First-principles data

When the first intermediate of aqueous H2O2-driven oxidation of the Al-As bond of AlCl2(H2O)-AsH2, an AlAs cluster model (3 further explicit waters, etchant at 1 mol/L, multistep oxidation; at this point: with the bond whole and no new group other than water on the metal) is calculated with B3LYP-D4/C-PCM, the Al-As distance (bond to the leaving group) is 2.806 Å. We ran B3LYP-D4/C-PCM on the first transition state for Al–As bond cleavage in Al(OH)2(H2O)-AsH2 (AlAs cluster model) by HCl in water (3 further explicit waters, etchant at 1 mol/L, its parts already together, direct path with no adduct; at this point: H transfer) and found that its Al-As distance (bond to the leaving group) is 2.471 Å and its magnitude of the imaginary frequency is 1016 cm-1.